At the hybrid DFT (HSE06) level, a sheet of AlGaCdS4 shows a computed bandgap of 0.00 eV. At the DFT (PBE) level, Co₃VN (space group Pm-3m, no. 221) (+1.5% biaxial strain in the (001) plane) shows a magnetization M of 0.97 μ_B/atom. According to DFT (PBE), Co₃Fe₂Mn (space group Cmmm, no. 65) has a magnetization M of 2.28 μ_B/atom. At the RPBE+D3 level, Al₂Ga₄P₅Sb (space group Pm, no. 6) shows an effective mass of electrons of 0.14 m₀. At the DFT (PBE) level, NiCo₃Si₈ (space group Pm-3m, no. 221) (-4.5% biaxial strain in the (110) plane, other dimensions held) shows an E_strained − E_unstrained of 75.59 meV per atom and an average in-plane stress (tensile positive) of -23.37 GPa. At the WC level, RuMoN₂ (space group Pnnm, no. 58) shows a computed bandgap of 0.00 eV. At the PET-OMat-S (machine-learned potential) level, Sn₂CuPt (space group P-3m1, no. 164) shows a bulk modulus K of 98 GPa. According to AM05, cubic barium metastannate has a Hill-averaged shear modulus GH of 95.12 GPa, an E_Hill of 229.9 GPa, a single-crystal elastic constant C11 of 265.3 GPa, a single-crystal elastic constant C12 of 64.47 GPa and a single-crystal elastic constant C44 of 91.74 GPa. Measurements on it find a shear modulus of 99.9 GPa (cubic, ceramic, 298 K, about 95% dense) and a Young's modulus of 244 GPa (cubic, ceramic).